Simulation summary

At the DFT-PBE level, La₂MoO₆ (R3̄) shows a lowest optical-branch frequency at the BZ center (negative for an imaginary mode) of 63.47 cm⁻¹, a one-third of the trace of the high-frequency dielectric tensor of 4.192, a static refractive index n(0) averaged over directions of 2.047 and a birefringence Δn (n_e − n_o) of 0.195.
According to DFT (LDA), AgO (P42/mmc) has a lowest optical-branch frequency at the BZ center (negative for an imaginary mode) of 115.0 cm⁻¹.
According to r2SCAN+rVV10, ScPbPBr₂ (P6̄m2) (pressurized to 4.5 GPa) has a lowest optical-branch frequency at the BZ center (negative for an imaginary mode) of -152.5 cm⁻¹.
At the MACE-MPA-0 (machine-learned potential) level, HfSi (Cmmm) shows a lowest optical-branch frequency at the BZ center (negative for an imaginary mode) of 29.89 cm⁻¹.
At the DFT-PBEsol level, Ga₃Al₃As₅Sb (P3m1) shows a lowest optical-branch frequency at the BZ center (negative for an imaginary mode) of 36.35 cm⁻¹.
According to PET-OMAD-S (machine-learned potential), CSi₃ (P3m1) has a lowest optical-branch frequency at the BZ center (negative for an imaginary mode) of 166.2 cm⁻¹.
According to PET-MAD-S 1.6 (machine-learned potential), HfSiSe (P4/nmm) (on the lattice of HfSiS) has a lowest optical-branch frequency at the BZ center (negative for an imaginary mode) of 107.1 cm⁻¹.
According to DFT-PBE, polar orthorhombic ZrO₂ (-1.6% [001] uniaxial strain) has a lowest optical-branch frequency at the BZ center (negative for an imaginary mode) of 120.1 cm⁻¹, a one-third of the trace of the high-frequency dielectric tensor of 5.463 and a static refractive index n(0) averaged over directions of 2.337. As measured, unstrained ZrO2 (phase not stated) has a refractive index of 2.2 (mean index). As measured, unstrained ZrO2 (tetragonal, P42/nmc) has an electronic permittivity of 4.9 (average over directions).
According to DFT-PBE, Ge₅Si₃ (P3m1) (+3.6% [11̄00] uniaxial strain) has a lowest optical-branch frequency at the BZ center (negative for an imaginary mode) of 50.53 cm⁻¹.
At the PET-MAD-S 1.6 (machine-learned potential) level, LiPt₄Au₂Cd (Pmmm) shows a lowest optical-branch frequency at the BZ center (negative for an imaginary mode) of 54.24 cm⁻¹.
At the WC level, GeZnO₂ (Pmc2₁) shows a lowest optical-branch frequency at the BZ center (negative for an imaginary mode) of 55.40 cm⁻¹.
According to MACE-MPA-0 (machine-learned potential), AlBa₂NbO₆ (P4/mmm) has a lowest optical-branch frequency at the BZ center (negative for an imaginary mode) of 61.02 cm⁻¹.